orthorhombic Hf3C2N [Immm, no. 71] by GGA-PBEsol → shear modulus μ 205 GPa, Young modulus 488 GPa